DFT results

| crystal | symmetry | method | N(E) within ~0.4 eV of E_F [states/eV per atom] |
|---|---|---|---|
| trigonal Mg3Y3Rh2Zn | P31m | PBEsol | 0.645 |